DFT results

Within r²SCAN+rVV10, Cs12(HF)(SH)6(SeH)4Te (space group Pm) is found to have a hole self-trapping energy of 0.37 eV and an energy of the self-trapped hole level above the valence band maximum of 0.93 eV.